transition-state theory on optB88-vdW//r2SCAN+rVV10 predicts that the reaction MoCl5 → MoCl4* + Cl* on amorphous HfO2 with 6.7 F per nm² (1.19 nm² cell, gas at 10 Pa) (remark: r2SCAN+rVV10 missed its lab check on sticking probabilities; a lower path may exist; one patch of a glass that a learned potential made; the product can fall back, so it assumes a further step that takes 1 s; the slab has a lower form) has a log10 of the net rate per site in s⁻¹, ignoring competing reactions (150 °C) of 4.1, a log10 of the net rate per site in s⁻¹, ignoring competing reactions (250 °C) of 3.8, a log10 of the net rate per site in s⁻¹, ignoring competing reactions (350 °C) of 2.0 and a log10 of the net rate per site in s⁻¹, ignoring competing reactions (450 °C) of -0.1.
transition-state theory on r2SCAN+rVV10 predicts that the reaction [C6H5O]* + Ru(EtCp)2 → EtCp* + [C6H5O]Ru(EtCp) (Ru(EtCp)2 = bis(ethylcyclopentadienyl)ruthenium) at a full inhibitor layer of phenol (bound by phenol + OH* → C6H5O* + H2O; 4.1 per nm²), less one molecule per cell, on amorphous SiO2 with 4.1 OH/nm² (at a gas pressure of 10 Pa, in a 1.45 nm² simulation cell) (remark: not checked against measurements; from a constrained structure, not a true saddle; one patch of a glass that a learned potential made; the final products' energy is unknown; the slab has a lower form; with estimated vibrations) has a log10 of the net rate per site in s⁻¹, ignoring competing reactions (150 °C) of -48.9, a log10 of the net rate per site in s⁻¹, ignoring competing reactions (250 °C) of -40.2 and a log10 of the net rate per site in s⁻¹, ignoring competing reactions (350 °C) of -34.2.
transition-state theory on rev-vdW-DF2//r2SCAN+rVV10 gives the reaction Mo(CO)6 → Mo(CO)5* + CO* at a full inhibitor layer of methanethiol (bound by MeSH → CH3S* + ½ H2; 6.2 per nm²), less one molecule per cell, on bare TiN(100) slab (at a gas pressure of 10 Pa, in a 1.78 nm² simulation cell) (remark: not checked against measurements; the product can fall back, so it assumes a further step that takes 1 s; with estimated vibrations) a log10 of the net rate per site in s⁻¹, ignoring competing reactions (150 °C) of -22.1, a log10 of the net rate per site in s⁻¹, ignoring competing reactions (250 °C) of -20.9 and a log10 of the net rate per site in s⁻¹, ignoring competing reactions (350 °C) of -20.1.
transition-state theory on rev-vdW-DF2//r2SCAN+rVV10 gives the reaction MoO2Cl2 → MoO2Cl* + Cl* at a full inhibitor layer of butanethiol (bound by BuSH → C4H9S* + ½ H2; 6.1 per nm²), less one molecule per cell, on bare W(110) (1.48 nm² cell, gas at 10 Pa) (remark: not checked against measurements; from a constrained structure, not a true saddle; the adsorbed precursor is ionized, so this holds only at about one per cell; the inhibitors move aside, over an unknown barrier; the reference layer relaxed to a lower form; the top may be a constrained point on the way into the layer; with estimated vibrations) a log10 of the net rate per site in s⁻¹, ignoring competing reactions (250 °C) of 3.9, a log10 of the net rate per site in s⁻¹, ignoring competing reactions (400 °C) of 3.1 and a log10 of the net rate per site in s⁻¹, ignoring competing reactions (550 °C) of 2.5.
transition-state theory on rev-vdW-DF2//r2SCAN+rVV10 gives the reaction [C3H2N2]H* + HfCl4 → [C3H2N2]HfCl3* + HCl at a full inhibitor layer of imidazole (bound by imidazole → C3H3N2* + ½ H2; 6.1 per nm²) on clean (111) surface of copper (at a gas pressure of 10 Pa, in a 1.48 nm² simulation cell) (remark: not checked against measurements; with estimated vibrations) a log10 of the net rate per site in s⁻¹, ignoring competing reactions (150 °C) of -22.6, a log10 of the net rate per site in s⁻¹, ignoring competing reactions (250 °C) of -18.3 and a log10 of the net rate per site in s⁻¹, ignoring competing reactions (350 °C) of -15.3.
transition-state theory on rev-vdW-DF2//r2SCAN+rVV10 predicts that the reaction Ru(tmm)(CO)3 → Ru(tmm)(CO)2* + CO* (Ru(tmm)(CO)3 = tricarbonyl(trimethylenemethane)ruthenium) at a full inhibitor layer of 1-octanethiol (bound by OctSH → C8H17S* + ½ H2; 5.7 per nm²) on clean (0001) surface of ruthenium (at a gas pressure of 10 Pa, in a 1.57 nm² simulation cell) (remark: not checked against measurements; a higher saddle may lie on the way; an unconfirmed saddle; the inhibitors move aside, over an unknown barrier; the product can fall back, so it assumes a further step that takes 1 s; with estimated vibrations) has a log10 of the net rate per site in s⁻¹, ignoring competing reactions (150 °C) of -38.7, a log10 of the net rate per site in s⁻¹, ignoring competing reactions (250 °C) of -34.0 and a log10 of the net rate per site in s⁻¹, ignoring competing reactions (350 °C) of -30.9.